gas-phase dissociation TeH(NMe2)⁺ → Te(NMe2) + H⁺ | ωB97M-V//ωB97X-D3(BJ) (remark: not checked against measurements) | ΔE_diss(0 K) 8.44 eV
gas-phase dissociation Ru(allyl)(CO)⁺ → Ru(allyl) + CO⁺ | ωB97M-V//ωB97X-D3(BJ) (remark: not checked against measurements) | ΔE_diss(0 K) 9.22 eV
dissociation of W(NH2)⁺ into W⁺ and NH2 in the gas phase | ωB97M-V//ωB97X-D3(BJ) (remark: not checked against measurements) | ΔE_diss(0 K) 4.56 eV
gas-phase dissociation BMe(NMe2)2⁺ → B(NMe2)2⁺ + CH3 | ωB97M-V//ωB97X-D3(BJ) (remark: not checked against measurements) | ΔE_diss(0 K) 1.65 eV
the gas-phase dissociation TaCl(OEt)⁻ → TaCl⁻ + OEt | ωB97M-V//ωB97X-D3(BJ) (remark: not checked against measurements; a ground state's spin is unsure; a structure keeps a stray imaginary mode) | ΔE_diss(0 K) 5.06 eV
gas-phase dissociation SiCpH2⁻ (rearranged) → SiCpH + H⁻ | ωB97M-V//ωB97X-D3(BJ) (remark: not checked against measurements) | ΔE_diss(0 K) 2.95 eV
CH2Br⁺ formation via neutral loss of CH3 from C2H5Br⁺ in the gas phase, parent molecule: bromoethane | ωB97M-V//ωB97X-D3(BJ) (remark: not checked against measurements) | ΔE_diss(0 K) 2.28 eV
gas-phase dissociation SbH2(vinyl)⁺ (rearranged) → SbH(vinyl) + H⁺ | ωB97M-V//ωB97X-D3(BJ) (remark: not checked against measurements) | ΔE_diss(0 K) 8.69 eV
the gas-phase dissociation Si(NMe2)2⁺ → Si(NMe2) + NMe2⁺ | ωB97M-V//ωB97X-D3(BJ) (remark: not checked against measurements; a ground state's spin is unsure; the ion is taken intact, though it has a lower isomer) | ΔE_diss(0 K) 4.86 eV
dissociation of gaseous ScFCl2⁺ into ScCl2 and F⁺ | ωB97M-V//ωB97X-D3(BJ) (remark: not checked against measurements) | ΔE_diss(0 K) 13.21 eV
gas-phase dissociation AlHMeCl⁻ → AlMeCl + H⁻ | ωB97M-V//ωB97X-D3(BJ) (remark: not checked against measurements) | ΔE_diss(0 K) 3.19 eV
dissociation of gaseous Ni(OAc)2⁻ into Ni(OAc) and OAc⁻ | ωB97M-V//ωB97X-D3(BJ) (remark: not checked against measurements) | ΔE_diss(0 K) 2.59 eV
dissociation of gaseous MoF2Cl3⁺ into MoF2Cl2 and Cl⁺ | ωB97M-V//ωB97X-D3(BJ) (remark: not checked against measurements) | ΔE_diss(0 K) 5.57 eV
formation of the SeH⁻ product ion from gas-phase SeH(SiH3)⁻ by SiH3 loss | ωB97M-V//ωB97X-D3(BJ) (remark: not checked against measurements; the ion is at best metastable) | ΔE_diss(0 K) 0.84 eV
gas-phase dissociation AlH(SiMe3)⁺ → Al(SiMe3) + H⁺ | ωB97M-V//ωB97X-D3(BJ) (remark: not checked against measurements) | ΔE_diss(0 K) 9.80 eV
gas-phase fragmentation of the SbCl5⁻ anion to Cl⁻ and neutral SbCl4 | ωB97M-V//ωB97X-D3(BJ) (remark: not checked against measurements) | ΔE_diss(0 K) 2.42 eV